Simulation summary

| Crystal | Symmetry | Theory | Result |
|---|---|---|---|
| LuAlO₃ | R3̄c, no. 167 | DFT-r2SCAN | lutetium electric field gradient (Vzz) 26.9 ×10²¹ V/m²; Lu-site field-gradient asymmetry parameter 0.00; abs(CQ) for Lu 2271 MHz; highest NQR transition frequency for Lu 487 MHz; aluminum electric field gradient (Vzz) 0.41 ×10²¹ V/m²; Al-site field-gradient asymmetry parameter 0.00 |
| Na3(CO3)F | R-3c | DFT-r2SCAN | oxygen electric field gradient (Vzz) -12.6 ×10²¹ V/m²; O-site field-gradient asymmetry parameter 0.96; abs(CQ) for O 7.80 MHz; highest NQR transition frequency for O 2.08 MHz; fluorine electric field gradient (Vzz) 1.01 ×10²¹ V/m²; F-site field-gradient asymmetry parameter 0.00 |
| CaPd5Sn3 | Cmcm | DFT-r2SCAN | calcium electric field gradient (Vzz) -0.65 ×10²¹ V/m²; Ca-site field-gradient asymmetry parameter 0.67; abs(CQ) for Ca 0.642 MHz; highest NQR transition frequency for Ca 0.131 MHz |
| RbCoH₄ | C2/m, no. 12 | DFT-r2SCAN | rubidium electric field gradient (Vzz) 3.81 ×10²¹ V/m²; Rb-site field-gradient asymmetry parameter 0.58; abs(CQ) for Rb 12.3 MHz; highest NQR transition frequency for Rb 6.48 MHz; cobalt electric field gradient (Vzz) 9.95 ×10²¹ V/m²; Co-site field-gradient asymmetry parameter 0.09 |